Simulation summary

With optB88-vdW//r2SCAN+rVV10, we obtain for the reaction AlH3(NMe3) → AlH2(NMe3)* + H* (AlH3(NMe3) = trihydrido(trimethylamine)aluminium) at a full inhibitor layer of (dimethylamino)trimethylsilane (bound by SiMe3(NMe2) → SiC5H14N* + ½ H2; 1.9 per nm²), less one molecule per cell, on bare Ru(0001) (1.57 nm² cell) (remark: not checked against measurements; an unconfirmed saddle) a ΔETS (vs. separated reactants) of -3.44 eV and a shift of the transition-state energy by the inhibitor, inhibited less uninhibited surface, each at its best site of 0.33 eV.
Calculations on the reaction Mn(EtCp)2 → Mn(EtCp)* + EtCp* (Mn(EtCp)2 = bis(ethylcyclopentadienyl)manganese) on Cu(111) (clean surface) (A = 0.88 nm² per cell) with optB88-vdW//r2SCAN+rVV10 (remark: r2SCAN+rVV10 missed its lab check on barriers; crowded by its periodic images; the gas's spin state is unsure) yield a ΔETS (vs. separated reactants) of -1.46 eV.
With optB88-vdW//r2SCAN+rVV10, we obtain for the reaction Ru(EtCp)2 → RuC14H17* + H* (Ru(EtCp)2 = bis(ethylcyclopentadienyl)ruthenium) at a full inhibitor layer of butanethiol (bound by BuSH → C4H9S* + H*; 0.7 per nm²) on dehydrated surface of amorphous SiO2 bearing strained, exposed Si centers and 1.4 free OH groups per square nanometer (A = 1.45 nm² per cell) (remark: not checked against measurements; from a constrained structure, not a true saddle; one patch of a glass that a learned potential made; the slab has a lower form) a ΔETS (vs. separated reactants) of 0.90 eV and an ETS − EIS, with the adsorbed state as initial state (IS) of 2.04 eV.
Calculations on the reaction C4H9S* + NH3 → BuSH + NH2* at a full inhibitor layer of butanethiol (bound by BuSH → C4H9S* + ½ H2; 6.1 per nm²) on W(110) (clean surface) (A = 1.48 nm² per cell) with RPBE//r2SCAN+rVV10 (remark: r2SCAN+rVV10 missed its lab check on layers' densities and losses) yield a ΔETS (vs. separated reactants) of 2.29 eV, a reaction energy from the separated reactants to the adsorbed products of 1.62 eV, an overall reaction energy, separated reactants to separated products of 0.15 eV and a ΔE_des (gaseous product) of -1.46 eV.
With optB88-vdW//r2SCAN+rVV10, we obtain for the reaction [C2H3O2]* + RuCpEt(CO)2 → [C2H3O2]Ru(C5H5)Et(CO)* + CO (RuCpEt(CO)2 = dicarbonyl(cyclopentadienyl)(ethyl)ruthenium) at a full inhibitor layer of acetic acid (bound by AcOH → C2H3O2* + ½ H2; 5.6 per nm²), less one molecule per cell, on TiN (100), bare (A = 1.78 nm² per cell) (remark: not checked against measurements; from a constrained structure, not a true saddle) a ΔETS (vs. separated reactants) of 2.19 eV and an ETS − EIS, with the adsorbed state as initial state (IS) of 3.55 eV.
Calculations on the reaction Hf(NMe2)4 → C8H23HfN4* + H* (by C-H scission, on the surface's metal atoms; Hf(NMe2)4 = tetrakis(dimethylamido)hafnium) at a full inhibitor layer of butanethiol (bound by BuSH → C4H9S* + ½ H2; 5.0 per nm²) on (2×1) oxygen-covered Mo(110) surface (½ ML in threefold sites) (A = 1.82 nm² per cell) with optB88-vdW//r2SCAN+rVV10 (remark: not checked against measurements; a higher saddle may lie on the way; an unconfirmed saddle; its electronic state is in doubt) yield a ΔETS (vs. separated reactants) of 2.73 eV, an ETS − EIS, with the adsorbed state as initial state (IS) of 3.67 eV and a shift of the transition-state energy by the inhibitor, inhibited less uninhibited surface, each at its best site of 4.95 eV.
With rev-vdW-DF2//r2SCAN+rVV10, we obtain for the reaction O-H* + HfCl4 → O-HfCl3* + HCl at a full inhibitor layer of butanoic acid (bound by nPrCOOH + OH* → C4H7O2* + H2O; 5.0 per nm²) on non-crystalline HfO2 with 6.7 surface OH groups per square nanometer (A = 1.19 nm² per cell) (remark: not checked against measurements; a lower path may exist; from a constrained structure, not a true saddle; one patch of a glass that a learned potential made) a ΔETS (vs. separated reactants) of 2.98 eV, an ETS − EIS, with the adsorbed state as initial state (IS) of 3.39 eV and a shift of the transition-state energy by the inhibitor, inhibited less uninhibited surface, each at its best site of 4.29 eV.
Calculations on the reaction Ru(EtCp)2 → C14H17Ru* + H* (by C-H scission, and then H2O leaves to the gas; Ru(EtCp)2 = bis(ethylcyclopentadienyl)ruthenium) at a full inhibitor layer of butanethiol (bound by BuSH + OH* → C4H9S* + H2O; 4.1 per nm²), less one molecule per cell, on amorphous MoO3 with 4.1 OH/nm² (model of the native oxide on Mo) (A = 1.46 nm² per cell) with r2SCAN+rVV10 (remark: not checked against measurements; one patch of a glass that a learned potential made) yield a ΔETS (vs. separated reactants) of 0.95 eV, an ETS − EIS, with the adsorbed state as initial state (IS) of 1.95 eV, a shift of the transition-state energy by the inhibitor, inhibited less uninhibited surface, each at its best site of 0.90 eV, a reaction energy from the separated reactants to the adsorbed products of -0.03 eV and an overall reaction energy, separated reactants to separated products of 1.72 eV.
Calculations on the reaction [C4H9O3P]* + Ru(tmm)(CO)3 → [C4H9O3P]Ru(tmm)(CO)2* + CO (Ru(tmm)(CO)3 = tricarbonyl(trimethylenemethane)ruthenium) at a full inhibitor layer of butylphosphonic acid (bound by BuPO3H2 → PC4H10O3* + H*; 2.8 per nm²), less one molecule per cell, on OH-terminated wz-CoO(0001), 5.7 bridge-bonded OH per nm², a model for cobalt's native oxide (A = 1.40 nm² per cell) with optB88-vdW//r2SCAN+rVV10 (remark: not checked against measurements; an unconfirmed saddle; this method nearly closes the oxide's gap) yield a ΔETS (vs. separated reactants) of 0.70 eV and an ETS − EIS, with the adsorbed state as initial state (IS) of 1.90 eV.
With r2SCAN+rVV10, we obtain for the reaction HfCp(OMe)3 → Hf(C5H5)(OMe)2* + OMe* (HfCp(OMe)3 = (cyclopentadienyl)trimethoxohafnium) on disordered RuO2 adlayer on Ru(0001) with surface OH coverage of 3.8 per nm² (model of native RuOx on Ru) (A = 1.57 nm² per cell) (remark: this method missed its lab check on barriers; one patch of a glass that a learned potential made; the saddle may be that of another motion) a ΔETS (vs. separated reactants) of -0.98 eV.
Calculations on the reaction Ge-H* + MoCl5 → Ge-MoCl4* + HCl at a full inhibitor layer of (dimethylamino)trimethylsilane (bound by SiMe3(NMe2) + H* → SiC3H9* + C2H7N; 3.3 per nm²) on Si0.5Ge0.5(100) whose mixed Si-Ge dimers bear OH on Si and H on Ge, on alternating sides of the row (A = 1.22 nm² per cell) with rev-vdW-DF2//r2SCAN+rVV10 (remark: not checked against measurements; an electron may have moved between the precursor and the surface; from a constrained structure, not a true saddle; one random arrangement of the alloy) yield a ΔETS (vs. separated reactants) of 3.41 eV, an ETS − EIS, with the adsorbed state as initial state (IS) of 4.10 eV and a shift of the transition-state energy by the inhibitor, inhibited less uninhibited surface, each at its best site of 4.03 eV.
Calculations on the reaction Ru(tmm)(CO)3 → Ru(tmm)(CO)2* + CO (Ru(tmm)(CO)3 = tricarbonyl(trimethylenemethane)ruthenium) on (0001)-oriented hexagonal La2O3 with a hydroxyl-terminated surface carrying 10.0 OH sites per nm² (A = 1.20 nm² per cell) with optB88-vdW//r2SCAN+rVV10 (remark: r2SCAN+rVV10 missed its lab check on barriers; a lower path may exist; other bonds change too; the slab has a lower form; the surface has many forms, and lower ones may exist) yield a ΔETS (vs. separated reactants) of 0.65 eV.